Calculated properties

DFT (PBEsol) predicts that the band of the antisymmetric Ti-O stretch of OH bonded to three Ti (2 modes per cell) at the reacting site before the step O-H* + SiMe3(NMe2) → O-SiMe3* + HNMe2 on TiN(111), with a full layer of O in the places of the next N, and H on one O in three (0.9 nm² cell) (remark: such values missed their lab check in r2SCAN+rVV10; an idealized termination; less sure, as it couples to atoms that were held) has a harmonic vibrational frequency (intensity-weighted average) of 326 cm⁻¹.
PW6B95-D3(BJ)//ωB97X-D3(BJ) predicts that gas-phase ligand exchange between B(CH$_{2}$CH$_{3}$)(CH$_{3}$)$_{2}$ and Zn(C$_{2}$H$_{5}$)$_{2}$ to form B(CH$_{2}$CH$_{3}$)$_{2}$(CH$_{3}$) and Zn(C$_{2}$H$_{5}$)(CH$_{3}$) (remark: not checked against measurements) has a TS enthalpy at 298 K relative to separated reactants (singlet pathway, step 1 of 2) of 10.8 kJ mol⁻¹.
LAK on r2SCAN geometries predicts that an In atom (bonded to 6 O; 3.60 Å from the defect) at an O vacancy holding two H (charge 0; as two H on metals; the missing O was bonded to 3 In and 1 Ga; nearest metals Ga at 1.9 Å, In at 2.3 Å, In at 2.4 Å, In at 2.8 Å and Zn at 3.3 Å) in a-InGaZnO$_{4}$ at a low density of 5.53 g/cm³ (remark: such values missed their lab check, which had only other elements; a learned potential made the glass; includes a lasting rearrangement of the glass; the sign means little, as η is near 1) has a ¹¹⁵In C_Q of -213 MHz.
r2SCAN meta-GGA gives nickel replacing boron in c-BN (μ$_{tot}$(q = -1) = 2 μB, μ$_{tot}$(q = -2) = 1 μB) (remark: such barriers missed their lab check, and real ones can be far lower) an electron capture barrier E$_{b}$ (classical, CCD, initial charge state q = -1) of 0.01 eV and a Marcus barrier for electron capture in charge state -1 of 0.01 eV.